Computed values

[DFT-r2SCAN] Mo3Si on Si(001), with segregated F: interface energy = 0.52 J/m²
[DFT-r2SCAN] 3C-SiC (100) contacted by CuS: interface energy = 0.73 J/m²